First-principles data

- Ni6InSn (space group P-6m2), neutral B interstitial, 24-atom cell, from the pure elements: r²SCAN defect formation enthalpy ΔH$_{f}$ -0.65 eV
- Ce$_{2}$Ru$_{2}$Al, slab model of the (010) surface, about 10 Å thick, with lutetium in place of the outermost cerium: DFT-LDA calculated energy band gap 0.00 eV
- Cs3KAu4 (space group Im-3m): AM05 bulk modulus 12 GPa
- Sr$_{5}$Cu$_{3}$ (space group Fmmm), Pd atom occupying a Cu lattice site (8-fold site), 1 out of 12: r²SCAN DOS within ~0.4 eV of E$_{F}$ 0.646 states/eV per atom